r2SCAN+rVV10 predicts that GaAl3Sb4 (P-43m) (temperature: 300) has a lattice thermal conductivity along the most conductive direction at 300 K (BTE, r2SCAN) of 41.29 W/(m K), a Tr(κ<sub>L</sub>)/3 of the isotopically pure material at 300 K (BTE, r2SCAN functional) of 42.19 W/(m K), a four-phonon contribution to the total scattering rate of heat-carrying phonons at 300 K (dispersion-corrected r2SCAN) of 17 %, a mean free path above which phonons carry half of the heat at 300 K (Boltzmann transport, r²SCAN) of 754.4 nm, a lattice thermal conductivity along the a axis at 300 K from the Boltzmann transport equation with r2SCAN of 41.29 W/(m K) and a b-axis κ<sub>l</sub> at T = 300 K obtained by solving the BTE with the r²SCAN functional of 41.29 W/(m K).
r2SCAN+rVV10 predicts that the copper palladium chloride CuPdCl<sub>4</sub> (Pbam) has an E<sub>form</sub> of -0.72 eV/atom.
r2SCAN+rVV10 predicts that chalcopyrite lithium aluminum telluride has an E<sub>form</sub> of -0.83 eV/atom.
DFT (r2SCAN) gives Mg<sub>4</sub>B<sub>6</sub>O<sub>12</sub>Te (I-43m) an E<sub>form</sub> of -2.59 eV/atom.
DFT (r2SCAN) gives the magnesium vanadium fluoride MgV<sub>2</sub>F<sub>6</sub> (C2/m) a bulk modulus K of 62 GPa.
DFT (r2SCAN) predicts that ordered W<sub>0.5</sub>Mo<sub>0.5</sub>O<sub>3</sub> (R3) has a bulk modulus K of 36 GPa.
r2SCAN with the gap of HSE06, with independent particles predicts that lead hafnate (PbHfO<sub>3</sub>) (I4/m) has a film extinction coefficient at 193 nm of 1.01 and an optical constant n of the film at a wavelength of 193 nm of 2.59.
DFT (r2SCAN) gives the zirconium molybdenum nitride Zr<sub>2</sub>MoN<sub>2</sub> (P4/nmm) a total magnetic moment per atom of 0.00 μB/atom.
r2SCAN+rVV10 predicts that Ta2Re4B3 (Ima2) has a bulk modulus K of 352 GPa.
B3LYP gives Li5Al3B2Te10 (P1) a calculated band-gap energy of 2.66 eV.
DFT (r2SCAN) predicts that a (01-15)-oriented surface of palmierite-type strontium orthovanadate has a γ<sub>surf</sub> of 0.75 J/m^2.
evGW0 from r2SCAN gives Zn3Si2As6H4 (I-42d) a minimum direct band gap (evGW0) of 2.64 eV.
DFT (r2SCAN) gives a (113)-oriented surface of intermetallic Fe<sub>8</sub>NiPd<sub>3</sub> (P4/mmm) a work function Φ of 4.67 eV.
DFT (r2SCAN) gives sodium bismuth sulfide (NaBiS<sub>2</sub>) (R-3m) a rigidity modulus of 28 GPa and a tensile modulus of 70 GPa.
DFT (r2SCAN) predicts that a (10-11)-oriented surface of intermetallic BaCuAg (P-6m2) has a γ<sub>surf</sub> of 0.55 J/m^2.
r2SCANh gives SiC2 (P43212) a total magnetic moment per atom of 0.00 μB/atom.